amorphous SiO2 with 4.1 OH per nm², band of the bend of CH bonded to two C and Hf (mixed with the C-C stretch of CH bonded to two C and Hf; the 4th highest in wavenumber of 6 such; 2 modes per cell) at the reacting site after the step O-H* + (O)2Hf(C5H5)(NMe2)* → (O)3Hf(C5H5)* + HNMe2 (earlier: HfCp(NMe2)3 binds at O-H and loses NMe2 as HNMe2, then the grafted group loses NMe2 as HNMe2 to another O-H), 1.5 nm² cell
functional: DFT (PBEsol)
remark: such values missed their lab check in r2SCAN+rVV10; one small patch, and a learned potential made the glass; the product may have lower forms
harmonic vibrational frequency (intensity-weighted average): 1010 cm⁻¹